DFT results

Q: What does DD-PBE0 give for the O-site N dopant in low-density a-InGaZnO4 (5.53 g/cc) (at an O site originally bonded to Ga at 1.83 Å, Zn at 1.98 Å, In at 2.16 Å, Zn at 2.49 Å) (remark: a learned potential made the glass; not checked against measurements, and a related check on crystals missed; a single hole may be bound too weakly; one site in one model)?
A: The effective two-electron correlation energy (U_eff) is 0.84 eV.